[r²SCAN] NbPd₅Zn (P4/mmm): ρ_ab (phonon-limited, 300 K) = 6.361 uOhm cm, phonon-limited electrical resistivity ρ_c at 300 K = 14.34 uOhm cm, total EPC strength λ = 0.095, average distance an electron travels between collisions at 300 K = 32.41 nm
[r²SCAN] Mg₃Y (P6₃/mmc), in the YAl₃ lattice: ρ_ab (phonon-limited, 300 K) = 40.65 uOhm cm, phonon-limited electrical resistivity ρ_c at 300 K = 25.62 uOhm cm, total EPC strength λ = 0.330, average distance an electron travels between collisions at 300 K = 5.706 nm
[r²SCAN] wurtzite AlAs, under uniaxial strain of +2.4% in the [0001] direction: a-axis lattice constant = 3.988 Å, c lattice constant = 6.745 Å, density = 3.643 g/cc, mean nearest-neighbor separation = 2.462 Å, minimum first-shell distance around As = 2.462 Å, maximum distance from As to its first-shell neighbors = 2.502 Å [experimental value: unstrained AlAs (zincblende, F-43m): density = 3.76 g/cm³]
[MS1] HfSe₈SnTa₂ (C2/m) (remark: doubtful: it includes the strain energy of another functional's geometry): E_mix (ref. TaSnSe₄ and TaHfSe₄, both P2/m) = 14.26 meV per atom
[GGA-PBEsol] Si₆Ti₂V (C222): near-Fermi-level density of states (DOS, window half-width ≈ 0.2 eV) = 0.343 states/eV per atom, G_Hill = 139.7 GPa, Young's modulus (Voigt–Reuss–Hill average) = 326.7 GPa, Poisson's ratio ν_H in the Hill approximation = 0.170, polycrystalline P-wave velocity = 8.970 km/s, v_t (polycrystal) = 5.658 km/s
[r²SCAN] ordered AlP₀.₂₅As₀.₅Sb₀.₂₅ (Pmm2): a-axis lattice constant = 4.064 Å, b-axis lattice constant = 8.147 Å, c lattice constant = 5.734 Å, density = 3.591 g/cc, mean nearest-neighbor separation = 2.445 Å
[SCAN] 2H-Se₂V: largest local magnetic moment (spin contribution) = 1.135 μ_B
[PET-OMAD-S (machine-learned potential)] Ag₂BaS₂Se₂Sn (C2) (remark: without LO-TO splitting): maximum zone-center phonon frequency (no LO-TO splitting) = 325 cm⁻¹
[optB88-vdW] CGe₂PbSi₃Sn (Pm): mean atomic volume = 23 Å³/atom
[HSE] Nb₂PdTe₆ (C2/m) (remark: doubtful: it includes the strain energy of another functional's geometry): heat of formation = -0.5 eV/atom
[HSEsol] AgCa₂Zn (P4/mmm): mean atomic volume = 25 Å³/atom
[HSE] CuW₅ (Cmmm), in the W₅Ag lattice: near-Fermi-level density of states (DOS, window half-width ≈ 0.2 eV) = 0.500 states/eV per atom
[r²SCAN] Br₄Ga₂HgPb (C2/m): mean atomic volume = 31 Å³/atom
[HSE] ordered Hg₀.₂Zn₀.₈Te (I4̄m2), under 4 GPa: a-axis lattice constant = 4.290 Å, c lattice constant = 30.50 Å, density = 6.508 g/cc, mean nearest-neighbor separation = 2.617 Å, minimum first-shell distance around Hg = 2.751 Å, maximum distance from Hg to its first-shell neighbors = 2.751 Å
[PET-OMat-S (machine-learned potential)] Os₃V₂ (I4/mmm): heat of formation = -0.1 eV/atom
[HSE] CsZn2GaSe4 (I222): heat of formation = -0.8 eV/atom
[r²SCAN] Nb4InC2S (P-6m2): density = 7.600 g/cc, mean nearest-neighbor separation = 2.349 Å, a-axis lattice constant = 3.252 Å, c lattice constant = 12.95 Å, mean S-site bond distance (CN = 6) = 2.589 Å
[PET-OMat-S+D3(BJ) (machine-learned potential)] Al₅Ga₂N₇ (R3m): softest optical mode frequency at q = 0 (negative if unstable) = 85.26 cm⁻¹, average κ_L at 300 K = 123.5 W m-1 K-1, lattice thermal conductivity κ_⊥ (normal to c) at 300 K = 152.3 W m-1 K-1, κ_L,c(300 K) = 66.04 W m-1 K-1, mean phonon thermal conductivity κ_ph at 300 K, excluding phonon-isotope scattering = 130.6 W m-1 K-1
[rev-vdW-DF2] AuPS2 (Cm) (remark: doubtful): m_e* = 0.37 m0
[r²SCAN] CoCu₅ (P4/mmm), under uniaxial strain of +0.75% in the [001] direction: avg. transverse strain ε_T = -0.275 %
[r²SCAN] Al₂B₃N₅ (Imm2), under 9 GPa: calculated direct gap E_g,dir = 3.824 eV
[HSEsol] NiCuAl2 (I-4m2): calculated band-gap energy = 0.0 eV
[r²SCAN] BrCl₅Cs₂Ge (I4mm), under uniaxial strain of +0.8% in the [110] direction: strain energy = 0.082 meV per atom, σ (uniaxial, tension positive) = 0.105 GPa
[GGA-PBEsol] AgAu₂LaZn₂ (P3̄m1): bulk elastic modulus = 97 GPa